DFT results

otherwise clean Si(001)-2×1 with an in-plane strain of −1.5%, reaction BH2* → BH* + H* (decomposition of an adsorbed fragment; the group's H moves to a surface Si atom that is three or more bonds from its site, and its B atom bonds to a surface Si atom that is two bonds from its site) at the two atoms of one dimer (Si-BH2 and Si-H), periodic surface cell, 2.29 nm²
functional: r²SCAN+rVV10
remark: the surface rearranged as it relaxed
zero-point correction to the activation barrier, from the start of the path: -0.12 eV